the reaction HCHO* → HCO* + H* on W(110)
functional: harmonic transition-state theory on rev-vdW-DF2
remark: this method missed its lab check on barriers
log10 of the forward rate coefficient in s⁻¹ at 200 °C: 10.6
log10 of the forward rate coefficient in s⁻¹ at 300 °C: 11.1
log10 of the forward rate coefficient in s⁻¹ at 400 °C: 11.4
log10(k_rev/s⁻¹) at 300 °C, per site at unit coverages: 5.0
log10 γ at 300 °C, γ = reaction probability per gas-surface collision: 0.0

the reaction MoH2Cp2* → MoH2(cyclo[CCHCHCHCH])(Cp)* + H* on Si-terminated hexagonal MoSi2(10-11)
functional: harmonic transition-state theory on r²SCAN+rVV10//rev-vdW-DF2
remark: the same calculation in rev-vdW-DF2 missed its lab check on barriers
log10 of the forward rate coefficient in s⁻¹ at 200 °C: 5.2
log10 of the forward rate coefficient in s⁻¹ at 300 °C: 6.3
log10 of the forward rate coefficient in s⁻¹ at 400 °C: 7.2
log10(k_rev/s⁻¹) at 300 °C, per site at unit coverages: -9.3
log10 γ at 300 °C, γ = reaction probability per gas-surface collision: -0.1

CH₂CHCC(ads) → CHCHCC(ads) + H(ads) on the Cu(111) surface
functional: harmonic transition-state theory on rev-vdW-DF2
remark: this method missed its lab check on barriers
log10 of the forward rate coefficient in s⁻¹ at 200 °C: 0.5
log10 of the forward rate coefficient in s⁻¹ at 300 °C: 2.5
log10 of the forward rate coefficient in s⁻¹ at 400 °C: 4.0
log10(k_rev/s⁻¹) at 300 °C, per site at unit coverages: 7.3

the reaction Al(N(CH3)2)Cl2* → AlCl2* + N(CH3)2* on Al/Rh-terminated RhAl(110)
functional: harmonic transition-state theory on RPBE//rev-vdW-DF2
log10 of the forward rate coefficient in s⁻¹ at 200 °C: 4.7
log10 of the forward rate coefficient in s⁻¹ at 300 °C: 6.1
log10 of the forward rate coefficient in s⁻¹ at 400 °C: 7.1
log10(k_rev/s⁻¹) at 300 °C, per site at unit coverages: 8.5
log10 γ at 300 °C, γ = reaction probability per gas-surface collision: -3.9